Simulation summary

DD-PBE0 run on interstitial oxygen in low-density amorphous InGaZnO₄ (4.75 g/cm³), site relaxing to an O–O peroxide dimer in the 0 charge state, with neighbors Zn at 2.01 Å and In at 2.25 Å on one end, Ga at 1.90 Å and In at 2.27 Å on the other (remark: a learned potential made the glass; not checked against measurements, and a related check on crystals missed; one site in one model) finished: transition level below conduction band (0/-2) = 1.59 eV, transition level above valence band (0/-2) = 2.54 eV